[rev-vdW-DF2] surface-bound (CH3)3CNH on silicon-terminated Mo3Si(110) (remark: this method missed its lab check): formation energy E_f with respect to gaseous CH4, NH3 and H2 = 1.53 eV